wurtzite AlN (#186), substitutional Si on the Al site next to substitutional Si on the Al site, charge 0, C1 but nearly Cs symmetry by HSE06 at r2SCAN's lattice → smallest bond length r(Si–N) at the defect centre 1.709 angstrom, average Si–N bond length (3 bonds) for the defect Si atom farther from its nearest N 1.787 angstrom
Si(100)-(2×1), with one NH2 and one H on each dimer, and every NH2 on the same side of the row, surface Si atom (bonded to N and 2 Si, and to F of the adsorbate; 1.7 Å below the adsorbate-free surface's top heavy atom) beside reacted SF6 (split into F4S (with no bond to the surface) and 2 × F (on Si)), coverage 0.85 per nm² by r2SCAN+rVV10 (remark: other products may be lower) → bonded Si–N distance 1.73 angstrom, length of the Si–Si bond 2.33 angstrom, length of the Si-F bond to the adsorbed species 1.62 angstrom